According to HSE06, Si in place of C close to the boundary between the SiO<sub>2</sub> film and the 4H-SiC(1-100) substrate (0.2 Å from interface 2 in a-SiO<sub>2</sub>, coordinated by 1 O and 3 Si) (remark: one site in one model; shallow levels aren't counted; its depth differs with its charge) has a q(E<sub>F</sub> = E<sub>VBM</sub>), 4H-SiC of 2 e and a stable charge state for E<sub>F</sub> at the 4H-SiC conduction band minimum of 0.00 e.

According to r²SCAN, a C dangling bond (backed by three Si) with added SH near the interface of Al2O3 on 4H-SiC(0001) (d = 1.1 Å into 4H-SiC, interface 2: Al<sub>2</sub>O<sub>3</sub>/C-face 4H-SiC(000-1)) (remark: one site in one model; shallow levels aren't counted; a lower structure may be missing; the passivant also bonds to other atoms; the passivant doesn't stay bonded at the defect; the defect moves or rebonds away from this site; a nearby site is lower; a lower state of another sort isn't counted; its depth differs with its charge) has a q(E<sub>F</sub> = E<sub>VBM</sub>), 4H-SiC of 0.00 e and a stable charge state for E<sub>F</sub> at the 4H-SiC conduction band minimum of -2 e.